{"compound": "wurtzite GaN", "space_group": "P63mc", "system": "Na on Ga's site, charge +1, spin 3/2, about C3v symmetry, nucleus: Ga with 4 N at 1.93 to 1.94 Å, 1.94 Å from the atom with the most spin, mean of 6 alike", "method": "DD-PBE0 on HSE06 geometries", "remark": "the isotropic part lacks core polarization", "⁶⁹Ga isotropic hyperfine coupling [MHz]": -32.0, "anisotropic part (A∥ − a_iso)/2 of the ⁶⁹Ga hyperfine interaction [MHz]": 0.50}